Simulation summary

Within r2SCAN+rVV10, the (1-10) surface of Te2O3F2 [P-1] (ending in O over O and TeF) is found to have a specific surface energy of 0.34 J m⁻².
Within r2SCAN meta-GGA, the (0001) surface of LaTiGe3 [P63/mmc] (ending in half a plane of Ti over LaGe3) is found to have a specific surface energy of 1.33 J m⁻².
Within r2SCAN meta-GGA, the IrLaCa3 (11-1) surface [C2/m] (top layer Ca, then Ca and CaLa) is found to have a specific surface energy of 0.45 J m⁻².
Within r2SCAN+rVV10, the rhombohedral SbI3 (0001) surface (top layer 3 I, then 2 Sb) is found to have a specific surface energy of 0.11 J m⁻².